Computed values

| Crystal | Case | Theory | Remark | Result |
|---|---|---|---|---|
| aqueous cleavage of the Si-H bond of SiH(SiH3)2-H (a cluster model of silicon) by OH⁻ with N(CH3)4⁺ | 3 further explicit waters, etchant at 1 mol/L, its parts already together, an alternative to the lowest path found, associative path | ωB97M-V/SMD//B3LYP-D4 | this method missed its lab check | Gibbs energy barrier at 25 °C (largest rise from the reactants or any minimum reached first) 74.4 kJ/mol |
| reaction Ge(SiH₃)₂(OH)-H + F⁻ (Ge-H cleavage, aqueous, SiGe cluster model) | 3 further explicit waters, etchant at 1 mol/L, associative path | ωB97M-V/SMD//B3LYP-D4 | this method missed its lab check; ωB97M-V's barriers for Ge and SiGe are far above those from measured etch rates | Gibbs energy barrier at 25 °C (largest rise from the reactants or any minimum reached first) 145.1 kJ/mol; log10 of the Eyring rate per bond in s⁻¹ (25 °C, 1 mol/L of etchant) -12.6; log10 of the second-order Eyring rate constant per bond in L mol⁻¹ s⁻¹ (25 °C, dilute limit) -12.6 |
| aqueous-phase reaction of HF with Si(SiH₃)₂(OH)-SiH₃ (Si cluster model) that breaks the Si-Si bond | 4 further explicit waters, etchant at 1 mol/L, an alternative to the lowest path found, associative path | ωB97M-V/SMD//B3LYP-D4 | this method missed its lab check | Gibbs energy barrier at 25 °C (largest rise from the reactants or any minimum reached first) 93.0 kJ/mol |
| the aqueous cleavage of the Si-O bond of SiF3-OSi(OH)F2 (a cluster model of SiO2) by H3PO4 | 3 further explicit waters, etchant at 1 mol/L, an alternative to the lowest path found, associative path | PBE0-D3(BJ)/SMD//B3LYP-D4 | this method missed its lab check; the vibrations don't confirm a saddle | Gibbs energy barrier at 25 °C (largest rise from the reactants or any minimum reached first) 62.7 kJ/mol |
| the aqueous cleavage of the Si-N bond of Si(NHSiH3)2(OH)-NHSiH3 (a cluster model of silicon nitride) by two HF | 3 further explicit waters, etchant at 1 mol/L, its parts already together, associative path | ωB97M-V/SMD//B3LYP-D4 | this method missed its lab check; ωB97M-V's Si-N barriers are far below those from measured etch rates | Gibbs energy barrier at 25 °C (largest rise from the reactants or any minimum reached first) 39.6 kJ/mol; log10 of the Eyring rate per bond in s⁻¹ (25 °C, 1 mol/L of preassociated etchant) 5.9 |
| the aqueous cleavage of the Hf-O bond of Hf(OH)3-OAl(OH)2(H2O) (a cluster model of doped or mixed HfO2) by H3PO4 | 3 further explicit waters, etchant at 1 mol/L, an alternative to the lowest path found, a path on which the metal first binds the new group | LC-ωPBE-D3(BJ)/SMD//B3LYP-D4 | this method missed its lab check; the metal has fewer neighbors than in many solids, so may react far more easily than its film; the metal may hold too few waters; ωB97M-V's barriers on metals are below measured ones; forms with a further bridge, which can be much lower, were left out | Gibbs energy barrier at 25 °C (largest rise from the reactants or any minimum reached first) 61.7 kJ/mol |
| aqueous cleavage of the Ge-H bond of GeH(GeH3)2-H (a cluster model of germanium) by water (helped by F⁻) | 3 further explicit waters, etchant at 1 mol/L, direct path with no adduct | PBE0-D3(BJ)/SMD//B3LYP-D4 | this method missed its lab check; ωB97M-V's barriers for Ge and SiGe are far above those from measured etch rates | Gibbs energy barrier at 25 °C (largest rise from the reactants or any minimum reached first) 151.7 kJ/mol; log10 of the Eyring rate per bond in s⁻¹ (25 °C, 1 mol/L of etchant) -13.8 |
| the aqueous cleavage of the Ge-Si bond of Ge(GeH3)2(OH)-SiH3 (a cluster model of SiGe) by OH⁻ | 3 further explicit waters, etchant at 1 mol/L, associative path | ωB97M-V/SMD//B3LYP-D4 | this method missed its lab check; ωB97M-V's barriers for Ge and SiGe are far above those from measured etch rates | Gibbs energy barrier at 25 °C (largest rise from the reactants or any minimum reached first) 87.9 kJ/mol; log10 of the Eyring rate per bond in s⁻¹ (25 °C, 1 mol/L of etchant) -2.6; log10 of the second-order Eyring rate constant per bond in L mol⁻¹ s⁻¹ (25 °C, dilute limit) -2.6 |
| the aqueous oxidation of the Ge-Si bond of Ge(SiH3)2F-SiH3 (a cluster model of SiGe) by H2O2 | 3 further explicit waters, etchant at 1 mol/L, multistep oxidation | LC-ωPBE-D3(BJ)/SMD//B3LYP-D4 | this method missed its lab check; ωB97M-V's barriers for Ge and SiGe are far above those from measured etch rates | Gibbs energy barrier at 25 °C (largest rise from the reactants or any minimum reached first) 122.5 kJ/mol; log10 of the Eyring rate per bond in s⁻¹ (25 °C, 1 mol/L of etchant) -8.7 |
| silicon nitride wet-etch step in which aqueous HF with acetic acid breaks the Si-N bond of the model cluster Si(NH₂)₂F-NHSiH₃ | 3 further explicit waters, etchant at 1 mol/L, its parts already together, associative path | PBE0-D3(BJ)/SMD//B3LYP-D4 | this method missed its lab check; probably overstates the barrier, as another protonated group would leave first; ωB97M-V's Si-N barriers are far below those from measured etch rates | Gibbs energy barrier at 25 °C (largest rise from the reactants or any minimum reached first, even off the path) 45.8 kJ/mol; log10 of the Eyring rate per bond in s⁻¹ (25 °C, 1 mol/L of preassociated etchant) 4.8 |
| aqueous cleavage of the Si-Si bond of Si(OH)-Si at a corner of a ten-atom cage cut from silicon and capped with H, as on a (111) face (a cluster model of silicon) by water | 3 further explicit waters, in pure water, associative path | LC-ωPBE-D3(BJ)/SMD//B3LYP-D4 | this method missed its lab check | Gibbs energy barrier at 25 °C (largest rise from the reactants or any minimum reached first) 122.5 kJ/mol; log10 of the Eyring rate per bond in s⁻¹ (25 °C, in pure water) -8.7 |
| the aqueous oxidation of the Ge-Si bond of GeH2(SiH3)-SiH3 (a cluster model of SiGe) by H2O2 | 3 further explicit waters, etchant at 1 mol/L, an alternative to the lowest path found, one-step oxidation | PBE0-D3(BJ)/SMD//B3LYP-D4 | this method missed its lab check; ωB97M-V's barriers for Ge and SiGe are far above those from measured etch rates | Gibbs energy barrier at 25 °C (largest rise from the reactants or any minimum reached first) 121.2 kJ/mol |
| Si nitride Si-N bond cleavage by F⁻ (Si(NH₂)₃-NH₂ cluster, water as solvent) | 3 further explicit waters, etchant at 1 mol/L, associative path | DLPNO-CCSD(T)/CBS//B3LYP-D4 plus ωB97M-V/SMD solvation | this method missed its lab check; ωB97M-V's Si-N barriers are far below those from measured etch rates | Gibbs energy barrier at 25 °C (largest rise from the reactants or any minimum reached first) 80.3 kJ/mol; log10 of the Eyring rate per bond in s⁻¹ (25 °C, 1 mol/L of etchant) -1.3 |
| the aqueous oxidation of the Si-H bond of SiH(SiH3)2-H (a cluster model of silicon) by H2O2 with F⁻ | 3 further explicit waters, etchant at 1 mol/L, its parts already together, multistep oxidation | r2SCAN-D4/SMD//B3LYP-D4 | this method missed its lab check | Gibbs energy barrier at 25 °C (largest rise from the reactants or any minimum reached first) 81.0 kJ/mol; log10 of the Eyring rate per bond in s⁻¹ (25 °C, 1 mol/L of preassociated etchant) -1.4 |
| reaction of Si(OH)F₂-OH with HF in water that breaks the Si-O bond | 3 further explicit waters, etchant at 1 mol/L, associative path | r2SCAN-D4/SMD//B3LYP-D4 | this method missed its lab check | Gibbs energy barrier at 25 °C (largest rise from the reactants or any minimum reached first) 25.7 kJ/mol; log10 of the Eyring rate per bond in s⁻¹ (25 °C, 1 mol/L of etchant) 8.3 |
| Si(OSiH₃)₂(CH₃)-OSiH₃ + H2O reaction (aqueous, H₂SO₄-assisted, Si-O cleavage, low-k OSG cluster model) | 3 further explicit waters, etchant at 1 mol/L, its parts already together, an alternative to the lowest path found, associative path | LC-ωPBE-D3(BJ)/SMD//B3LYP-D4 | this method missed its lab check | Gibbs energy barrier at 25 °C (largest rise from the reactants or any minimum reached first) 93.7 kJ/mol |
| the aqueous cleavage of the Si-O bond of Si(CH3)(OH)2-OSi(OH)3 (a cluster model of a low-k organosilicate) by F⁻ | 3 further explicit waters, etchant at 1 mol/L, associative path | LC-ωPBE-D3(BJ)/SMD//B3LYP-D4 | this method missed its lab check | Gibbs energy barrier at 25 °C (largest rise from the reactants or any minimum reached first) 70.6 kJ/mol; log10 of the Eyring rate per bond in s⁻¹ (25 °C, 1 mol/L of etchant) 0.4 |
| cleavage of the In–N bond by aqueous OH⁻ in the In(OH)₂(H₂O)-NHIn(OH)₂(H₂O) cluster model of InN | 3 further explicit waters, etchant at 1 mol/L, hydrolysis | PBE0-D3(BJ)/SMD//B3LYP-D4 | this method missed its lab check; the metal has fewer neighbors than in many solids, so may react far more easily than its film; the metal may hold too few waters; ωB97M-V's barriers on metals are below measured ones; forms with a further bridge, which can be much lower, were left out | Gibbs energy barrier at 25 °C (largest rise from the reactants or any minimum reached first) 50.0 kJ/mol; log10 of the Eyring rate per bond in s⁻¹ (25 °C, 1 mol/L of etchant) 4.0 |
| aqueous cleavage of the Ge-Ge bond of GeH2(GeH3)-GeH3 (a cluster model of germanium) by HF with H3O⁺ | 3 further explicit waters, etchant at 1 mol/L, its parts already together, an alternative to the lowest path found, dissociative path | r2SCAN-D4/SMD//B3LYP-D4 | this method missed its lab check; rough, as a constrained structure stands in for a saddle; ωB97M-V's barriers for Ge and SiGe are far above those from measured etch rates | Gibbs energy barrier at 25 °C (largest rise from the reactants or any minimum reached first) 172.0 kJ/mol |
| HF₂⁻ attack on the germanium model cluster GeH(GeH₃)(OH)-H in water with cleavage of the Ge–H bond | 3 further explicit waters, etchant at 1 mol/L, direct path with no adduct | ωB97M-V/SMD//B3LYP-D4 | this method missed its lab check; ωB97M-V's barriers for Ge and SiGe are far above those from measured etch rates | Gibbs energy barrier at 25 °C (largest rise from the reactants or any minimum reached first) 117.5 kJ/mol; log10 of the Eyring rate per bond in s⁻¹ (25 °C, 1 mol/L of etchant) -7.8; log10 of the second-order Eyring rate constant per bond in L mol⁻¹ s⁻¹ (25 °C, dilute limit) -7.8 |
| reaction of Si(OH)₃-OH with HF in water that breaks the Si-O bond | 3 further explicit waters, etchant at 1 mol/L, an alternative to the lowest path found, associative path | ωB97M-V/C-PCM//B3LYP-D4 | this method missed its lab check | Gibbs energy barrier at 25 °C (largest rise from the reactants or any minimum reached first) 77.7 kJ/mol |
| aqueous cleavage of the Si-O bond of Si(CH3)-O at a corner of the cage Si4O6, whose other corners bear H (a cluster model of a low-k organosilicate) by acid hydrolysis with H3O⁺ | 3 further explicit waters, etchant at 1 mol/L, an alternative to the lowest path found, associative path | ωB97M-V/SMD//B3LYP-D4 | this method missed its lab check; probably too high, as the hydronium must stay beside the bond | Gibbs energy barrier at 25 °C (largest rise from the reactants or any minimum reached first) 84.8 kJ/mol |
| aqueous cleavage of the Si-N bond of Si(NH2)2-NH in the ring Si(NH2)2NH(SiH2NH)2 (a cluster model of silicon nitride) by HF with H3O⁺ | 3 further explicit waters, etchant at 1 mol/L, its parts already together, associative path | PBE0-D3(BJ)/SMD//B3LYP-D4 | this method missed its lab check; probably overstates the barrier, as another protonated group would leave first; another path, with a much lower barrier, may be taken instead; ωB97M-V's Si-N barriers are far below those from measured etch rates | Gibbs energy barrier at 25 °C (largest rise from the reactants or any minimum reached first) 25.4 kJ/mol; log10 of the Eyring rate per bond in s⁻¹ (25 °C, 1 mol/L of preassociated etchant) 8.3 |
| Si–O bond rupture in the SiF₃-OSi(NH₂)₃ cluster model of silicon oxynitride on acid hydrolysis by H₃O⁺ in aqueous medium | 3 further explicit waters, etchant at 1 mol/L, associative path | LC-ωPBE-D3(BJ)/SMD//B3LYP-D4 | this method missed its lab check | Gibbs energy barrier at 25 °C (largest rise from the reactants or any minimum reached first) 35.2 kJ/mol; log10 of the Eyring rate per bond in s⁻¹ (25 °C, 1 mol/L of etchant) 6.6 |
| aqueous-phase HF₂⁻ attack cleaving the Ge–N linkage of the Ge(OH)₃-NH₂ cluster representing an oxidized germanium nitride surface | 3 further explicit waters, etchant at 1 mol/L, associative path | ωB97M-V/SMD//B3LYP-D4 | this method missed its lab check | Gibbs energy barrier at 25 °C (largest rise from the reactants or any minimum reached first) 27.1 kJ/mol; log10 of the Eyring rate per bond in s⁻¹ (25 °C, 1 mol/L of etchant) 8.0; log10 of the second-order Eyring rate constant per bond in L mol⁻¹ s⁻¹ (25 °C, dilute limit) 8.0 |
| Si–N bond scission in Si(CH₃)₃-NHSiH₃, a molecular model of SiCN, via acidic hydrolysis with H₃O⁺ in water | 3 further explicit waters, etchant at 1 mol/L, an alternative to the lowest path found, direct path with no adduct | r2SCAN-D4/SMD//B3LYP-D4 | this method missed its lab check; ωB97M-V's Si-N barriers are far below those from measured etch rates | Gibbs energy barrier at 25 °C (largest rise from the reactants or any minimum reached first) 33.1 kJ/mol |
| the aqueous cleavage of the Si-C bond of SiF3-CH3 (a cluster model of a low-k organosilicate) by OH⁻ | 4 further explicit waters, etchant at 1 mol/L, an alternative to the lowest path found, associative path | ωB97M-V/SMD//B3LYP-D4 | this method missed its lab check | Gibbs energy barrier at 25 °C (largest rise from the reactants or any minimum reached first) 137.2 kJ/mol |
| Si-C bond breaking by aqueous F⁻ etchant on SiC or SiCO (both represented by the Si(CH₂SiH₃)F₂-CH₂SiH₃ cluster) | 3 further explicit waters, etchant at 1 mol/L, associative path | PBE0-D3(BJ)/SMD//B3LYP-D4 | this method missed its lab check; B3LYP-D4 and ωB97M-V disagree, so the saddle may be misplaced | Gibbs energy barrier at 25 °C (largest rise from the reactants or any minimum reached first) 166.3 kJ/mol; log10 of the Eyring rate per bond in s⁻¹ (25 °C, 1 mol/L of etchant) -16.3 |
| the aqueous cleavage of the Sn-O bond of Sn(OH)3-OSn(OH)3 (a cluster model of SnO2) by F⁻ | 3 further explicit waters, etchant at 1 mol/L, an alternative to the lowest path found, a path on which the metal first binds the new group | PBE0-D3(BJ)/SMD//B3LYP-D4 | this method missed its lab check; the metal has fewer neighbors than in many solids, so may react far more easily than its film; the metal may hold too few waters; ωB97M-V's barriers on metals are below measured ones; forms with a further bridge, which can be much lower, were left out | Gibbs energy barrier at 25 °C (largest rise from the reactants or any minimum reached first) 45.8 kJ/mol |
| the aqueous cleavage of the Si-Br bond of SiH(SiH3)2-Br (a cluster model of silicon after a halogen's etch) by water (helped by HF) | 3 further explicit waters, etchant at 1 mol/L, associative path | r2SCAN-D4/SMD//B3LYP-D4 | this method missed its lab check; rough, as its top isn't a saddle | Gibbs energy barrier at 25 °C (largest rise from the reactants or any minimum reached first) 32.3 kJ/mol; log10 of the Eyring rate per bond in s⁻¹ (25 °C, 1 mol/L of etchant) 7.1 |
| the aqueous oxidation of the Ge-Si bond of GeH2(SiH3)-SiH3 (a cluster model of SiGe) by HO2⁻ | 6 further explicit waters, etchant at 1 mol/L, multistep oxidation | LC-ωPBE-D3(BJ)/SMD//B3LYP-D4 | this method missed its lab check; ωB97M-V's barriers for Ge and SiGe are far above those from measured etch rates | Gibbs energy barrier at 25 °C (largest rise from the reactants or any minimum reached first) 81.1 kJ/mol; log10 of the Eyring rate per bond in s⁻¹ (25 °C, 1 mol/L of etchant) -1.4 |
| Si(SiH₃)(OH)₂-H + HF (Si-H cleavage in water, Si cluster model) | 3 further explicit waters, etchant at 1 mol/L, associative path | LC-ωPBE-D3(BJ)/SMD//B3LYP-D4 | this method missed its lab check | Gibbs energy barrier at 25 °C (largest rise from the reactants or any minimum reached first) 68.3 kJ/mol; log10 of the Eyring rate per bond in s⁻¹ (25 °C, 1 mol/L of etchant) 0.8 |